{"formula": "chlorine-passivated germanium (001) surface with 2×1 periodicity", "case": "reaction GeH4(g) + Cl* → H* + GeH3Cl(g) (exchange with a surface group; the two bonds swap partners) at a surface Ge atom, 2.56 nm² cell", "xc": "transition-state theory on rev-vdW-DF2//r²SCAN+rVV10", "remark": "not checked against measurements", "log10(rate/s⁻¹) per free site from the gas at 1 Torr, 300 °C": -6.5, "log10(rate/s⁻¹) per free site from the gas at 1 Torr, 400 °C": -5.1, "log10(rate/s⁻¹) per free site from the gas at 1 Torr, 500 °C": -4.0}
{"formula": "β-phase Si3N4(0001) with mixed surface termination, 6.0 NH2 plus 6.0 NH per nm²", "case": "etch step (*N)2(*NH)SiF + HCOOH(g) → (*N)2SiF(OCHO)···*NH2 (HCOOH adding across the Si-N back bond (to *NH)), 1.50 nm² cell", "xc": "transition-state theory on HSE06-D3(BJ)//r²SCAN+rVV10", "remark": "r2SCAN+rVV10 missed its lab check on barriers; a lower path may exist", "log10(rate/s⁻¹) per free site, from the gas at 1 Torr and 25 °C": -8.9, "log10(rate/s⁻¹) per free site, from the gas at 1 Torr and 250 °C": -5.0, "log10(rate/s⁻¹) per free site, from the gas at 1 Torr and 600 °C": -2.8, "log10 k (k in s⁻¹) at 25 °C, starting from the adsorbed state": -8.2, "log10 k (k in s⁻¹) at 250 °C, starting from the adsorbed state": 0.3, "log10 k (k in s⁻¹) at 600 °C, starting from the adsorbed state": 4.7}
{"formula": "α-cristobalite SiO2(101) with 4.9 single silanols per nm²", "case": "reaction O-HfCl3* + N2H4 → O-HfCl2(NHNH2)* + HCl (co-reactant's ligand exchange; following O-H* + HfCl4 → O-HfCl3* + HCl; the grafted Hf is bonded to one O and one OH of the surface), 1.63 nm² cell", "xc": "transition-state theory on RPBE//r²SCAN+rVV10", "remark": "r2SCAN+rVV10 missed its lab check on barriers; the products lie above the transition state; the saddle may be that of another motion", "log10(rate/s⁻¹) per free site from the gas at 1 Torr, 300 °C": -1.8, "log10(rate/s⁻¹) per free site from the gas at 1 Torr, 400 °C": -1.3, "log10 k (s⁻¹) for barrier crossing from the adsorbed state, 100 °C": 0.4, "log10 k (s⁻¹) for barrier crossing from the adsorbed state, 200 °C": 3.2, "log10 k (s⁻¹) for barrier crossing from the adsorbed state, 300 °C": 5.1, "log10 k (s⁻¹) for barrier crossing from the adsorbed state, 400 °C": 6.4}
{"formula": "GaAs(100)-(2×2), ending in As dimers with one H each", "case": "etch step *AsH + HCl(g) → Cl (on 2 Ga) + *AsH-H (HCl splitting its H-Cl bond), 1.28 nm² cell", "xc": "transition-state theory on rev-vdW-DF2//r²SCAN+rVV10", "remark": "not checked against measurements", "log10(rate/s⁻¹) per free site, from the gas at 1 Torr and 25 °C": -4.6, "log10(rate/s⁻¹) per free site, from the gas at 1 Torr and 250 °C": -1.3, "log10(rate/s⁻¹) per free site, from the gas at 1 Torr and 600 °C": 0.6, "log10 k (k in s⁻¹) at 25 °C, starting from the adsorbed state": 0.3, "log10 k (k in s⁻¹) at 250 °C, starting from the adsorbed state": 5.4, "log10 k (k in s⁻¹) at 600 °C, starting from the adsorbed state": 8.2}